| Formula | Symmetry | Case | Functional | Remark | Specific surface energy [J/m^2] |
|---|---|---|---|---|---|
| LaRuGe3 | I4mm | (100) surface, 6.6 Å film | MACE-MPA-0 (machine-learned potential) | - | 1.03 |
| NbZrO4(001) slab | #12 | film 12.8 angstroms in thickness | r²SCAN-L | doubtful: it includes the strain energy of another functional's geometry | 0.82 |
| TiPt5 | Cmmm | (100) surface, 7.7 Å film | r2SCAN meta-GGA | - | 2.30 |
| BiSnAu2(100) slab | #59 | film 8.8 angstroms in thickness | SevenNet-l3i5 (machine-learned potential) | - | 0.39 |
| AgPtO2(110) slab | #12 | film 8.8 angstroms in thickness | mBEEF | doubtful: it includes the strain energy of another functional's geometry | 1.70 |
| Al2CuRu3(11-20) slab | #164 | film 8.4 angstroms in thickness | DFT (PBEsol) | - | 2.38 |
| InIr2Ti(110) slab | #123 | film 6.3 angstroms in thickness | mBEEF | doubtful: it includes the strain energy of another functional's geometry | 1.96 |
| Au4HfSc(110) slab | #123 | film 9.9 angstroms in thickness | PET-OMAD-S (machine-learned potential) | - | 1.24 |
| MgGeSb2 | P3m1 | (11-20) surface, 4.4 Å film | r2SCAN meta-GGA | - | 0.30 |
| Ir3V(10-10) slab | #194 | film 9.4 angstroms in thickness | HSE06 hybrid DFT | doubtful: it includes the strain energy of another functional's geometry | 3.25 |
| Pd4Ti(110) slab | #87 | film 4.4 angstroms in thickness | DFT (PBEsol) | - | 2.11 |
| CrB-type YSi(001) slab | #63 | film 5.7 angstroms in thickness | DFT-LDA | doubtful: it includes the strain energy of another functional's geometry | 1.61 |